With WC, we obtain for hcp Ru (P6₃/mmc) a density of states within about 0.2 eV of the Fermi energy of 0.811 states/eV per atom.
With rev-vdW-DF2, we obtain for MoReTe4 (Cm) a volume per atom of 25.8 Å3/atom.
With DFT-LDA, we obtain for Ir₂CoNi₅Si₈ (Pm) (under uniaxial strain of -1% in the [010] direction) a density of states within about 0.4 eV of the Fermi energy of 0.329 states/eV per atom.
Calculations on GaSc₃N₄ (P4̄3m) with r²SCANh yield a calculated min. direct gap of 3.116 eV.
With MEAM (force field), we obtain for CoCu (Cmmm) (remark: doubtful: it relaxed to a cell whose proportions differ from the given one's by over 8%) a volume per atom of 11.7 Å3/atom.
With DFT (PBE), we obtain for Dy2IrNi (Fm-3m) a density of states within about 0.2 eV of the Fermi energy of 6.705 states/eV per atom, an average Fermi velocity of 0.575 10⁵ m/s, a spin polarization around the Fermi energy of -93.10 % and a maximum local spin moment of 4.796 μ_B.
Calculations on GeSb₂S₂Te₂ (R3m) (+2% equibiaxial strain in (0001)) with rVV10 yield a calculated VBM–CBM gap of 0.50 eV.
Calculations on ε-TiH₂ (I4/mmm) with DFT (PBEsol) yield a density of states within about 0.2 eV of the Fermi energy of 0.380 states/eV per atom, an average Fermi velocity of 2.496 10⁵ m/s, a modulus of rigidity (Hill average) of 25.63 GPa, a polycrystalline Young's modulus (Hill) of 72.76 GPa, a C11 of 235.2 GPa and a C12 of 111.1 GPa.
With HSE06@PBE, we obtain for Ru₄GeSi₃ (R3) (under uniaxial strain of +2.4% in the [0001] direction) (remark: doubtful: the step to a band edge, which was taken from another method's bands, may not hold here) a calculated VBM–CBM gap of 0.25 eV.
Calculations on TiPtSi (Pnma) (+1.6% equibiaxial strain in (001)) with WC yield a calculated VBM–CBM gap of 0.00 eV.
With PET-MAD-S 1.6 (machine-learned potential), we obtain for Ta₅NbN₆ (Cm) (ε = +3% along [100], all other strain components zero) an E_strained − E_unstrained of 15.21 meV/atom and a uniaxial tensile stress (negative in compression) of 14.01 GPa.
Calculations on Sc₂In₂GaN₅ (R3m) (-0.75% equibiaxial strain in (0001)) with DFT-LDA yield a calculated min. direct gap of 2.033 eV.